| compound | space group | method | magnetic moment per atom [Bohr magnetons per atom] |
|---|---|---|---|
| NaYGeS4 | P21 | r2SCAN | 0.00 |
| Ra3BaPt2 | P-3m1 | r2SCAN | 0.00 |